Computed values

clean (0001) facet of Ru, H2O adsorbed on a full inhibitor layer of 1-octanethiol (bound by OctSH → C8H17S* + ½ H2; 5.7 per nm²), 1.57 nm² surface unit cell
functional: transition-state theory on r2SCAN+rVV10
remark: this method missed its lab check on layers' densities and losses
log10[k_des,mol (s⁻¹)] at 150 °C: 12.9

H-terminated 4H-SiC(0001) (one H per surface Si atom), reaction Si-H* + MoCl5 → Si-MoCl4* + HCl, 0.98 nm² slab cell, gas phase at 10 Pa
functional: transition-state theory on optB88-vdW//r2SCAN+rVV10
remark: r2SCAN+rVV10 missed its lab check on sticking probabilities; from a constrained structure, not a true saddle; on the hexagonally stacked one of this polytype's two terraces; with estimated vibrations
base-10 logarithm of the per-site net rate in s⁻¹ at 150 °C, assuming no competing reactions: -19.9
base-10 logarithm of the per-site net rate in s⁻¹ at 250 °C, assuming no competing reactions: -16.3
base-10 logarithm of the per-site net rate in s⁻¹ at 350 °C, assuming no competing reactions: -13.8
base-10 logarithm of the per-site net rate in s⁻¹ at 450 °C, assuming no competing reactions: -11.9

amino-functionalized HfO2(001) (monoclinic phase, μ-NH2 coverage 3.8/nm², μ-OH coverage 3.8/nm²), reaction O-H* + MoCl5 → O-MoCl4* + HCl, 1.06 nm² surface unit cell
functional: rev-vdW-DF2//r2SCAN+rVV10
remark: not checked against measurements; the slab has a lower form
reaction energy before product desorption, relative to the separated reactants: -1.22 eV
reaction energy between isolated reactants and isolated products: -0.84 eV
energy cost of desorbing the volatile by-product: 0.38 eV

clean (111) facet of Cu, reaction TiI4 → TiI3* + I* at a full inhibitor layer of butanethiol (bound by BuSH → C4H9S* + ½ H2; 6.1 per nm²), less one molecule per cell,, 1.48 nm² slab cell, gas phase at 10 Pa
functional: transition-state theory on r2SCAN+rVV10
remark: not checked against measurements; an inhibitor lifts off the surface, over an unknown barrier; from a constrained structure, not a true saddle; includes a rearrangement of the surface; other bonds change too; the inhibitors move aside, over an unknown barrier; the product can fall back, so it assumes a further step that takes 1 s; the top may be a constrained point on the way into the layer; with estimated vibrations
base-10 logarithm of the per-site net rate in s⁻¹ at 250 °C, assuming no competing reactions: -9.1
base-10 logarithm of the per-site net rate in s⁻¹ at 400 °C, assuming no competing reactions: -10.0
base-10 logarithm of the per-site net rate in s⁻¹ at 550 °C, assuming no competing reactions: -10.5

clean TiN(100) surface, Mo(CO)6 adsorbed on a full inhibitor layer of N,N-dimethylaniline (bound by PhNMe2 → C8H10N* + ½ H2; 2.2 per nm²), less one molecule per cell,, 1.78 nm² slab cell, gas phase at 10 Pa
functional: transition-state theory on r2SCAN+rVV10
remark: not checked against measurements; its electronic state is in doubt; with estimated vibrations
log10 of the equilibrium site occupancy (fraction of sites) by the intact molecule at 250 °C, neglecting reactions: 0.0

clean (110) facet of W, HfCl4 adsorbed on a full inhibitor layer of (3-aminopropyl)triethoxysilane (bound by APTES → SiC7H18NO2* + C2H5O*; 1.3 per nm²), less one molecule per cell,, 1.48 nm² surface unit cell
functional: transition-state theory on rev-vdW-DF2//r2SCAN+rVV10
remark: not checked against measurements; with estimated vibrations
activation energy of non-dissociative desorption at 250 °C (Arrhenius): 2.88 eV
log10[k_des,mol (s⁻¹)] at 150 °C: -16.0
log10[k_des,mol (s⁻¹)] at 250 °C: -9.4
log10[k_des,mol (s⁻¹)] at 350 °C: -5.0

SiOCH, modeled as methylated amorphous SiO2 with 2.8 Si-CH3 and 1.4 OH per nm², reaction Co(CO)3(NO) → Co(CO)2(NO)* + CO at a full inhibitor layer of (dimethylamino)trimethylsilane (bound by SiMe3(NMe2) + H* → SiC3H9* + C2H7N; 0.7 per nm²), 1.45 nm² surface unit cell
functional: rev-vdW-DF2//r2SCAN+rVV10
remark: not checked against measurements; from a constrained structure, not a true saddle; one patch of a glass that a learned potential made; the slab may have a lower form
ETS − E(separated reactants): 1.05 eV
activation barrier from the adsorbed state: 1.46 eV
inhibitor-induced shift in transition-state energy (inhibited minus uninhibited surface, each at its best site): 0.02 eV

clean WC(0001) (W-terminated), (cyclopentadienyl)tris(dimethylamido)hafnium adsorbed, 0.88 nm² surface unit cell
functional: r2SCAN+rVV10
μ_cell(after adsorption) − μ_cell(before adsorption), positive for the positive end outward: 0.99 e Å
work-function shift on adsorption: -2.05 eV
shift in the adsorption energy due to zero-point vibrations: 0.02 eV
harmonic adsorption entropy at 250 °C and 1 bar: -315 J/(mol K)

Cu2O(100) with 5.6 bridging OH per nm² (a model of copper's native oxide), carrying the product of MoCp2H2 → MoH(C5H5)2* + H*, reaction MoH(C5H5)2* + H2 → MoH2(C5H5)* + CpH, 1.43 nm² slab cell, gas phase at 10 Pa
functional: transition-state theory on rev-vdW-DF2//r2SCAN+rVV10
remark: not checked against measurements
base-10 logarithm of the per-site net rate in s⁻¹ at 150 °C, assuming no competing reactions: -20.1
base-10 logarithm of the per-site net rate in s⁻¹ at 250 °C, assuming no competing reactions: -15.7
base-10 logarithm of the per-site net rate in s⁻¹ at 350 °C, assuming no competing reactions: -12.7
base-10 logarithm of the per-site net rate in s⁻¹ at 450 °C, assuming no competing reactions: -10.6

Mo(110) with a (2×1) overlayer of 0.5 ML O in threefold hollow sites, bis(ethylcyclopentadienyl)ruthenium adsorbed on a full inhibitor layer of (dimethylamino)trimethylsilane (bound by SiMe3(NMe2) → SiC3H9* + C2H6N*; 1.1 per nm²), 1.82 nm² surface unit cell
functional: optB88-vdW//r2SCAN+rVV10
remark: not checked against measurements
ΔE_ads for the molecularly adsorbed state (negative = stable): -1.09 eV

AlN(0001), with NH2 on three in four of the top Al atoms and NH3 on the rest, carrying the product of N-H* + Ru(EtCp)(NC4H4) → N-Ru(EtCp)* + pyrrole, H2 adsorbed, 1.00 nm² surface unit cell
functional: transition-state theory on r2SCAN+rVV10
remark: not checked against measurements; the polar slab has an unscreened field; the precursor's own reaction is doubtful
lg(A/s⁻¹) for desorption of the undissociated molecule, T = 250 °C: 12.5
log10[k_des,mol (s⁻¹)] at 150 °C: 12.7
log10[k_des,mol (s⁻¹)] at 250 °C: 12.7
log10[k_des,mol (s⁻¹)] at 350 °C: 12.6
log10[k_des,mol (s⁻¹)] at 450 °C: 12.6

amorphous MoO3 with 4.1 OH per nm² (a model of molybdenum's native oxide), carrying the product of O-H* + Mo(NMe2)4 → O-Mo(NMe2)3* + HNMe2, H2 adsorbed, 1.46 nm² slab cell, gas phase at 10 Pa
functional: transition-state theory on optB88-vdW//r2SCAN+rVV10
remark: not checked against measurements; includes a rearrangement of the surface; its electronic state is in doubt; one patch of a glass that a learned potential made; the precursor's own reaction is doubtful
log10 of the equilibrium site occupancy (fraction of sites) by the intact molecule at 250 °C, neglecting reactions: -9.7